compound  space group  case  method  remark  result  experimental value
trigonal MgZn2S3  P31m, no. 157  neutral S-on-Zn antisite defect (S_Zn) (site 2 of 2), 36-atom cell, from the pure elements  PET-MAD-S 1.6+D3(BJ) (machine-learned potential)  -  E_f 4.28 eV  -
hexagonal Mg2Rh(10-10) surface  P-62m, no. 189  6.5 Å film  PET-OMat-S (machine-learned potential)  -  E_surf 1.17 J/m2  -
monoclinic LaAuO3(100) surface  P2_1/m, no. 11  3.8 Å film  r2SCAN  -  IP 4.28 eV  -
monoclinic InAlPSb  Cm, no. 8  neutral P monovacancy (V_P) (site 1 of 4), 32-atom cell, from the pure elements  mBEEF  doubtful: it includes the strain energy of another functional's geometry  E_f 2.53 eV  -
GaBSi4P2  I-4  -  PET-OMat-S+D3(BJ) (machine-learned potential)  -  bulk elastic modulus 99 GPa  -
tetragonal Ti2Pd2In(100) surface  P4/mbm, no. 127  7.4 Å film  LDA  -  work function Φ 3.93 eV  -
monoclinic Sc3In3Ga2N8  P2/m, no. 10  Ga-site Si (Si_Ga) (site 2 of 2), 1 in 4  r2SCAN  doubtful  substitution energy E_sub 0.50 eV  -
orthorhombic Ni5Si2  Cccm, no. 66  -  PET-OMat-S (machine-learned potential)  -  enthalpy of formation -0.45 eV/atom  Ni5Si2 (P321): formation enthalpy -302 kJ/mol (298 K)
TaNi2Al  -  slab model of the (110) surface, about 13 Å thick  HSE06  -  DOS within ~0.2 eV of E_F 0.388 states/eV per atom  -
Zr5In  Cmmm  (010) surface, 6.8 Å film  r²SCAN+D3(BJ)  doubtful: it includes the strain energy of another functional's geometry  E_surf 2.08 J/m2  -
monoclinic Cs2BaI4(100) surface  C2/m, no. 12  13.4 Å film  r2SCAN  -  CBM depth below vacuum 1.55 eV  -
tetragonal CaCo2B2N(100) surface  I4/mmm, no. 139  3.4 Å film  HSE06  -  calculated bandgap 0.00 eV  -